Cu1 Ir1 Ti1 W1 (No. 6), using the TiWNiCu cell parameters
functional: HSE
calculated band gap: 0.0 eV